DFT results

## bare W(110), reaction MoO2Cl2 → MoO2Cl* + Cl* at a full inhibitor layer of bis(dimethylamino)dimethylsilane (bound by SiMe2(NMe2)2 → SiC4H12N* + C2H6N*; 1.3 per nm²), 1.48 nm² cell, gas at 10 Pa
transition-state theory on r²SCAN+rVV10 results
remark: not checked against measurements; an upper limit; other bonds change too; with estimated vibrations
lg(r_net / s⁻¹) per site, competing pathways excluded, T = 250 °C: 4.2
lg(r_net / s⁻¹) per site, competing pathways excluded, T = 400 °C: 4.2
lg(r_net / s⁻¹) per site, competing pathways excluded, T = 550 °C: 4.1

## gaseous CuClBr⁺, singlet, rearranged, cation of: bromochlorocopper
ωB97X-D3(BJ) results
harmonic vibrational wavenumber (mode 1 of 3, in increasing order): 33 cm^-1
harmonic vibrational wavenumber (mode 2 of 3, in increasing order): 266 cm^-1
harmonic vibrational wavenumber (mode 3 of 3, in increasing order): 443 cm^-1

## amorphous In-Ga-Zn-O (In:Ga:Zn = 2:1:3), O atom (bonded to 1 In, 1 Ga and 2 Zn at 1.89 to 2.25 Å), quenched, defect-free, sample ID 1
r²SCAN with semicore states results
remark: such values missed their lab check; a learned potential made the glass
nuclear quadrupole coupling constant C_Q of ¹⁷O: 3.35 MHz

## gaseous AlH(tBu), name: (tert-butyl)hydridoaluminium
ωB97X-D3(BJ) results
Al Hirshfeld charge: 0.32 e
q_Hirshfeld(terminal H on central Al): -0.17 e
Hirshfeld charge of the tBu ligand: -0.15 e
Hirshfeld spin density on Al: 0.77
spin population (Hirshfeld) of the terminal hydrogen attached to the central aluminum: 0.08
Hirshfeld spin population on the tert-butyl ligand: 0.14

## gaseous HfI4, from the crystal with space group C2/c, 4 formula units per primitive cell
rev-vdW-DF2 results
net dipole moment: 0.00 D
minimum harmonic wave number: 44 cm^-1

## amorphous In-Ga-Zn-O (In:Ga:Zn = 2:1:2), In atom (bonded to 5 O; 4.00 Å from the defect) at an O vacancy holding one H (charge -1; as H on metal; the missing O was bonded to 3 In; nearest metals In at 2.1 Å, In at 2.1 Å, In at 2.2 Å, Ga at 3.3 Å and In at 3.3 Å)
HSE06 on r²SCAN geometries results
remark: such values missed their lab check, which had only other elements; a learned potential made the glass; metals trap two of the electrons, and in HSE06 such forms are almost never as stable as charge +1
C_Q(¹¹⁵In): 242 MHz

## gas-phase reaction ReF6 + H2O → ReF5(OH) + HF
PBE0-D3(BJ) results
remark: not checked against measurements; spin-orbit coupling is treated only roughly; the barrier from the reactants' complex may be much higher
enthalpy of activation at 298 K (one step, relative to separated reactants): 62.5 kJ/mol
Eyring activation entropy of one step at 298 K and 1 bar, with separated reactants as reference: -146 J/(mol K)

## aqueous-phase complex formation equilibrium [Ga(H2O)6]³⁺ + CHO2⁻ ⇄ [Ga(CHO2)(H2O)5]²⁺ + H2O, ligand, in any protonation state: formate
DLPNO-CCSD(T)/CBS//B3LYP-D4 plus ωB97M-V/SMD solvation with no outer waters results
remark: the same calculation in ωB97M-V/SMD missed its lab check; the method's mean absolute error on like measurements is 9.5 log units
log10 of the complex formation constant at 25 °C: 13.8

## Rh(111) (one adatom), reaction Rh* + 2 HCl(g) + 2 CO(g) → RhCl2(CO)2(g) + H2(g) at the added Rh atom (originally bonded to 3 Rh), 1.55 nm² surface cell
rev-vdW-DF2//r²SCAN+rVV10 results
remark: not checked against measurements; its electronic state is in doubt; r2SCAN+rVV10's magnetism here may be an artefact
overall ΔE per removed atom: -2.00 eV

## the reaction CH3O* → HCHO* + H* on Co/Si-terminated CoSi(100)
r²SCAN+rVV10//rev-vdW-DF2 results
remark: the same calculation in rev-vdW-DF2 missed its lab check; the energy of spin polarization is rev-vdW-DF2's; the slab's lower magnetic state isn't used
forward activation barrier from the adsorbed reactant: 0.72 eV

## a-InGaZnO4 (low density, 5.24 g/cc), O atom (bonded to 3 In and 1 Zn; 3.89 Å from the defect) at an O vacancy (charge +2; the missing O was bonded to 1 In, 1 Ga and 1 Zn; nearest metals In at 2.6 Å, Zn at 2.9 Å and Zn at 3.4 Å)
LAK on r²SCAN geometries results
remark: such values missed their lab check; a learned potential made the glass; includes a lasting rearrangement of the glass
nuclear quadrupole coupling constant C_Q of ¹⁷O: 3.90 MHz

## CuAu-I Ga0.5Al0.5As, Cl atom occupying an As lattice site (ClAs), ordered structure, atoms exchanged with the bulk elements
HSE06 results
remark: not checked against measurements
E_form (EF at midgap): 0.94 eV
thermodynamically stable charge state at EF = E_VBM + Eg/2: 2 e
formation energy at the VBM for charge state +2: -0.91 eV
formation energy at the VBM for charge state 0: 1.62 eV

## gas-phase reaction SiHCl3 → SiCl2 + HCl
rev-vdW-DF2//PBE0-D3(BJ) results
remark: not checked against measurements
ΔH_rxn at 298 K: 207.7 kJ/mol

## a-SiCN:H (39 at.% H, Si36N22C28H54), reaction Si-CH3 + H2S → Si-SH + CH4 of one molecule with one Si-CH3 bond, attack on Si bonded to 1 N and 3 C, cleaving one 1.87 Å bond to C that carries 3 H and 1 Si, at 111°, 111° and 112° to that bond, site chosen for low TS energy
PBE0-D3(BJ) on r²SCAN+rVV10 geometries results
remark: barely checked against measurements; the glass is a bond-switching model; probably about 0.2 eV too low, to judge by coupled cluster on molecules; the highest of 2 saddles; a higher saddle may lie on the way
reaction barrier measured from the free molecule and the empty glass: 1.32 eV
ΔE‡ relative to the molecule's lowest minimum beside the bond: 1.67 eV

## Ti(CH3)Cl3(ads) → TiCl3(ads) + CH3(ads) on C49-TiSi2(021) (Si termination, a < c < b)
r²SCAN+rVV10//rev-vdW-DF2 results
remark: this method puts whole depositions too far uphill; the surface itself rearranges
ΔEr (each adsorbed species calculated separately): -2.16 eV

## reaction Ta(N(CH3)2)3(NH2)* → Ta(N(CH3)2)2(NH2)* + N(CH3)2* on N-terminated ε-TaN(10-11)
rev-vdW-DF2 results
remark: this method puts whole depositions too far uphill
ΔEr (each adsorbed species calculated separately): -0.50 eV

## alpha-quartz silicon dioxide, As–vacancy complex (AsSi–VO), net magnetization 1 μB (q = +2), 0 μB (q = +1), metastable geometry for q = +2
DD-r²SCAN results
charge-state transition level (2+/+) referenced to the VBM: 2.10 eV
charge-state transition level (2+/+) under the CBM: 8.48 eV

## t-ZrO2:La (P42/nmc) with 6.25% La on the cation sublattice and 1.56% charge-compensating V_O on the O sublattice, epitaxially strained to the (001) plane of the polar phase at -3% biaxial strain, in its own lowest-energy orientation, single Zr30La2O63 SQS
r²SCAN+rVV10 results
volume/cation: 33.50 Å3
σin-plane, mean (+ tensile, − compressive): -8.9 GPa

## Si(OEt)4 adsorbed on hydroxylated monoclinic HfO2(-111), with 2.3 terminal OH and 2.3 bridging OH per nm², molecularly adsorbed at 0.76 per nm²
RPBE-D3//r²SCAN+rVV10 results
remark: not checked against measurements
ΔE_ads (negative means binding): -1.83 eV

## Cp adsorbed on Ni-terminated δ-Ni2Si(100) (axes b < a < c)
RPBE//rev-vdW-DF2 results
remark: the same calculation in rev-vdW-DF2 missed its lab check
E_form using CH4 gas and H2 gas as references: 6.15 eV

## S on Se's site in free-standing monolayer 1T-SnSe2
dielectric-dependent range-separated hybrid r²SCAN results
equilibrium charge state at midgap: 0.00 e
sole stable charge state: 0.00 e

## gaseous H2CN⁻, singlet, anion of: methaniminyl radical
ωB97X-D3(BJ) results
harmonic vibrational wavenumber (mode 1 of 6, in increasing order): 1014 cm^-1
harmonic vibrational wavenumber (mode 2 of 6, in increasing order): 1160 cm^-1
harmonic vibrational wavenumber (mode 3 of 6, in increasing order): 1497 cm^-1
harmonic vibrational wavenumber (mode 4 of 6, in increasing order): 1698 cm^-1
harmonic vibrational wavenumber (mode 5 of 6, in increasing order): 2321 cm^-1
harmonic vibrational wavenumber (mode 6 of 6, in increasing order): 2557 cm^-1

## Ga-Zn-O in the amorphous phase (Ga:Zn at. ratio 2:1), O atom (bonded to 1 Ga and 2 Zn at 1.82 to 1.94 Å), quenched, defect-free, sample ID 1
LAK on r²SCAN geometries results
remark: such values missed their lab check; a learned potential made the glass
nuclear quadrupole coupling constant C_Q of ¹⁷O: 4.05 MHz

## the gas-phase dissociation LaEtCl2 → LaCl2 + C2H5
PBE0-D3(BJ)//ωB97X-D3(BJ) results
remark: not checked against measurements
dissociation energy at 0 K: 2.64 eV

## RhCl(CO)2 adsorbed on the H-precovered (11.9 nm⁻²), Al/Rh-terminated RhAl(110) surface, surface cell area 1.01 nm²
rev-vdW-DF2 results
remark: this method missed its lab check on clean surfaces; an adsorbed state may be short-lived; it may split as it lands
ΔE_ads relative to the clean surface (positive = weaker adsorption): 0.34 eV

## interstitial H near the interface of Al2O3 on As-terminated In0.5Ga0.5As(001), 9.2 Å into the In0.5Ga0.5As from interface 1, the upper As-terminated (001) face of In0.5Ga0.5As against Al2O3, bonded to 1 As + 1 In at charge +1, bonded to 1 Ga at charge -1, Fermi level at the VBM of In0.5Ga0.5As, against H2 molecules
r2SCAN results
remark: one site in one model; its depth differs with its charge; not checked against measurements
ΔHf (q = -1): 1.93 eV

## *Mo(NH2)I + *H → *Mo(NH2) + *HI over Mo/N-terminated β-phase Mo2N(001)
harmonic transition-state theory on rev-vdW-DF2 results
remark: this method missed its lab check on barriers; the program warned about an electronic state; a much lower path may exist; no saddle, and the path may rise further
log10 of the forward rate constant in s⁻¹ at 200 °C, per site at unit coverages: -24.2
log10 of the forward rate constant in s⁻¹ at 300 °C, per site at unit coverages: -17.8
log10 of the forward rate constant in s⁻¹ at 400 °C, per site at unit coverages: -13.3
log10 of the reverse rate constant in s⁻¹ at 300 °C, per site at unit coverages: 3.5

## amorphous In-Zn oxide (In:Zn = 1:2), 19 non-hydroxyl O atoms (those within 4 Å of the defect) at an O vacancy holding two H (charge +2; as one H on metal and a hydroxyl; the missing O was bonded to 2 In and 2 Zn; nearest metals Zn at 2.0 Å, In at 2.1 Å, In at 2.6 Å, Zn at 3.0 Å and Zn at 3.0 Å)
r2SCAN results
remark: not checked against measurements; a learned potential made the glass; without the cell's charged background, about 0.2 eV higher per unit of positive charge
average initial-state O 1s BE shift vs. the same atoms in the defect-free cell: 0.16 eV

## reaction MoCp(CO)2(NO)(g) + 11 N2O(g) → Mo(s) + 7 CO2(g) + 5/2 H2(g) + 23/2 N2(g)
RPBE//rev-vdW-DF2 results
remark: this method missed its lab check, putting depositions too far uphill
reaction energy (electronic): -27.87 eV
ΔG at 200 °C with each gas at 1 bar: -34.67 eV
ΔG at 300 °C with each gas at 1 bar: -35.90 eV
ΔG at 400 °C with each gas at 1 bar: -37.15 eV

## (010)-oriented β-Ga2O3 with a hydroxylated surface (terminal OH: 5.8 × 10¹⁴ cm⁻², bridging OH: 5.8 × 10¹⁴ cm⁻²), Cl atom (in Cl3Hf; bonded to Hf; one of 2 alike) of the adsorbed product of the step O-H* + HfCl4 → O-HfCl3* + HCl, adsorption density 0.73 nm⁻²
HSE06 ΔSCF on r²SCAN+rVV10 geometries results
remark: its lab check passed, but had no case like this; the product may have lower forms
Cl 2p3/2 core ionization energy (relative to the vacuum level of the surface with no adsorbate, calibrated using one experimental peak): 203.81 eV

## gaseous tetrakis(dimethylamido)zirconium (Zr(NMe2)4), N atom (bonded to 2 C and Zr; one of 4 alike), isolated molecule
r²SCAN ΔSCF on r²SCAN+rVV10 geometries results
remark: its lab check passed, but lacked some of these elements
N 1s CEBE (vs. vacuum, calibrated to one measured line): 402.84 eV
ΔEB(N 1s) relative to N bound to 3 H in NH3(g): -2.68 eV
ΔBE_initial(N 1s) vs. N bonded to 3 H in NH3(g): -0.39 eV
final-state effect on the N 1s core-electron binding energy shift from N bonded to 3 H in gaseous NH3: -2.29 eV

## the gas-phase reaction SiH3(NEt2) + NH3 → SiH2(NH2)(NEt2) + H2
CCSD(T)//PBE0-D3(BJ) results
remark: not checked against measurements; the barrier from the reactants' complex may be much higher
enthalpy of activation at 298 K (one step, relative to separated reactants): 149.4 kJ/mol